Calculations on trigonal Hf3Zr3FeSe2 [P31m, trigonal] with r2SCAN+rVV10 yield a density of states N(E) averaged over approximately EF ± 0.4 eV of 0.625 states/eV per atom.